DFT results

Task: estimate the vdW-DF3-opt2 result for Ga2Se5 in C2, #5.
Answer: cell volume per atom 24.6 A^3/atom